{"formula": "BaCaGa4P4", "sg": "P-3m1", "case": "(11-20) surface, 7.9 Å film", "xc": "PBE", "surface energy γ [J m⁻²]": 0.69}
{"formula": "Ga₃AsSb₂", "sg": "P3m1", "case": "germanium replacing antimony (Ge_Sb) (site 2 of 2), 12.5% Ge", "xc": "LDA", "mean density of states in a window of roughly ±0.4 eV centred on E_F [states/eV per atom]": 0.140}
{"formula": "Ga₂AlP₂As(010) slab", "sg": "Imm2", "case": "5.9 Å film", "xc": "PBEsol", "⟨d_NN⟩ [Å]": 2.366, "vertical distance between the film's topmost and bottommost nuclei [Å]": 4.506, "shortest interatomic distance [Å]": 2.335}
{"formula": "zinc-blende GaP(110) slab", "case": "21.1 Å film", "xc": "HSE06@PBE", "electron affinity (EA) [eV]": 4.02, "observed": "electron affinity = 3.45 eV (single crystal, (110) face, cleaved surface, approximate preliminary value, photoemission)"}
{"formula": "TiTa2NbAl12", "sg": "Pmmm", "case": "neutral Al vacancy (site 1 of 6), 32-atom cell", "xc": "PBE", "avg. 1NN radial relaxation around the defect (+ outward, − inward) [Å]": -0.034, "maximum displacement of a host atom from its unrelaxed position [Å]": 0.070}
{"formula": "HfMoN₂", "sg": "P6̄", "xc": "r2SCAN", "E_f [eV atom⁻¹]": -1.24}
{"formula": "GaAl2N3", "sg": "P3m1", "case": "neutral N vacancy (next to 1 Al and 3 Ga), 24-atom cell", "xc": "PBEsol", "avg. 1NN radial relaxation around the defect (+ outward, − inward) [Å]": -0.068, "maximum displacement of a host atom from its unrelaxed position [Å]": 0.079}
{"formula": "hcp Co(101̄0) slab", "case": "8.6 Å film", "xc": "PBEsol", "mean density of states in a window of roughly ±0.2 eV centred on E_F [states/eV per atom]": 0.998, "spin polarisation near the Fermi level [%]": -69.77, "maximum site-projected spin moment [Bohr magnetons]": 1.784}
{"formula": "CaCd₂P₂", "sg": "P3̄m1", "case": "silicon replacing phosphorus (Si_P), 1 in 12", "xc": "PBE", "remark": "doubtful", "net spin magnetisation per cell [Bohr magnetons]": 0.009, "maximum site-projected spin moment [Bohr magnetons]": 0.001}
{"formula": "TaRu₃", "sg": "Pm3̄m", "xc": "r2SCAN", "E_f [eV atom⁻¹]": -0.20}
{"formula": "WRuP₂", "sg": "Pmn2₁", "xc": "PBEsol", "mean density of states in a window of roughly ±0.2 eV centred on E_F [states/eV per atom]": 0.597}
{"formula": "TaNbWSe₆", "sg": "Cm", "xc": "optB88-vdW", "remark": "doubtful: it includes the strain energy of another functional's geometry", "E_f [eV atom⁻¹]": -0.74}
{"formula": "Th2S3-type Ti₂O₃(100) slab", "case": "7.8 Å film", "xc": "LDA+U", "remark": "doubtful: it includes the strain energy of another functional's geometry", "surface energy γ [J m⁻²]": 1.66}
{"formula": "MgAg₂(001) slab", "sg": "Cmcm", "case": "11.9 Å film", "xc": "PW91", "mean density of states in a window of roughly ±0.2 eV centred on E_F [states/eV per atom]": 0.342}
{"formula": "GeSi9C2", "sg": "Pm", "case": "P substituting for Si (site 3 of 9), 1 in 18", "xc": "PBEsol", "cell parameter a [Å]": 6.209, "length of lattice vector b [Å]": 3.660, "c [Å]": 8.723, "average distance from the dopant site to its 2 nearest neighbors [Å]": 2.092, "volumetric strain based on volume per atom [%]": 1.422}
{"formula": "TaSi₃C₄", "sg": "P3m1", "case": "neutral tantalum-on-silicon antisite (Ta_Si) (site 1 of 3), 32-atom cell, from the pure elements", "xc": "PBE", "E_form [eV]": 2.02}